Q: What does a learned potential, on slabs that it relaxed and DFT didn't give for BrLa₄Ni₁₃ (R3̄m)?
A: The ⟨γ⟩_Wulff (MLIP-relaxed slabs, not DFT-relaxed) is 0.71 J/m^2, the area fraction of the dominant facet family in the Wulff shape (MLIP-relaxed slabs, no DFT relaxation) is 67 %, the equilibrium crystal shape (ECS) flatness (slabs relaxed by ML potential, not DFT) is 4.02, the Wulff shape elongation (MLIP-relaxed slabs, no DFT relaxation) is 1 and the sphericity of the equilibrium crystal shape from slabs relaxed with a machine-learning potential rather than DFT is 0.68.